{"formula": "MnLa3SrLiO8", "sg": "Amm2, orthorhombic", "xc": "DFT (r2SCAN)", "band gap of the r2SCAN run from which G0W0 starts [eV]": 2.56}
{"formula": "ZnMn(CO3)2", "sg": "R-3", "case": "start: r²SCAN", "xc": "DFT (r2SCAN)", "band gap of the r2SCAN run from which G0W0 starts [eV]": 3.44}
{"formula": "VSbO4", "sg": "I41md", "case": "start: r²SCAN", "xc": "DFT (r2SCAN)", "band gap of the r2SCAN run from which G0W0 starts [eV]": 0.17}
{"formula": "Mn4ZnO5", "sg": "I-4, tetragonal", "case": "start: r²SCAN", "xc": "DFT (r2SCAN)", "band gap of the r2SCAN run from which G0W0 starts [eV]": 0.45}
{"formula": "Cu2TlO4", "sg": "C2/c, monoclinic", "case": "start: r²SCAN", "xc": "DFT (r2SCAN)", "band gap of the r2SCAN run from which G0W0 starts [eV]": 0.25}
{"formula": "Mn4CdO5", "sg": "R-3m, rhombohedral", "case": "start: r²SCAN", "xc": "DFT (r2SCAN)", "band gap of the r2SCAN run from which G0W0 starts [eV]": 0.54}
{"formula": "CdI2-type TiCl2", "sg": "P-3m1, trigonal", "case": "start: r²SCAN", "xc": "DFT (r2SCAN)", "band gap of the r2SCAN run from which G0W0 starts [eV]": 0.94}
{"formula": "PbSb2O6-type MnSb2O6", "case": "start: r²SCAN", "xc": "DFT (r2SCAN)", "band gap of the r2SCAN run from which G0W0 starts [eV]": 1.47}
{"formula": "CrSCl", "sg": "Pmmn, orthorhombic", "case": "start: r²SCAN", "xc": "DFT (r2SCAN)", "band gap of the r2SCAN run from which G0W0 starts [eV]": 1.04}
{"formula": "MnSnB2O6", "sg": "R-3, rhombohedral", "case": "start: r²SCAN", "xc": "DFT (r2SCAN)", "band gap of the r2SCAN run from which G0W0 starts [eV]": 2.53}
{"formula": "rhombohedral double perovskite MnNiLa2O6", "case": "start: r²SCAN", "xc": "DFT (r2SCAN)", "band gap of the r2SCAN run from which G0W0 starts [eV]": 1.71}
{"formula": "ScNi2SbO6", "sg": "R3, rhombohedral", "xc": "DFT (r2SCAN)", "band gap of the r2SCAN run from which G0W0 starts [eV]": 2.73}
{"formula": "N2H8NaCrF6", "sg": "Fm-3m, cubic", "case": "start: r²SCAN", "xc": "DFT (r2SCAN)", "band gap of the r2SCAN run from which G0W0 starts [eV]": 3.63}
{"formula": "MnBa2TeO6", "sg": "Fm-3m, cubic", "xc": "DFT (r2SCAN)", "band gap of the r2SCAN run from which G0W0 starts [eV]": 1.02}
{"formula": "guyanaite (CrO2H)", "sg": "Pmn21, orthorhombic", "xc": "DFT (r2SCAN)", "band gap of the r2SCAN run from which G0W0 starts [eV]": 2.43}
{"formula": "titanite-type MnSi2O5", "case": "start: r²SCAN", "xc": "DFT (r2SCAN)", "band gap of the r2SCAN run from which G0W0 starts [eV]": 3.62}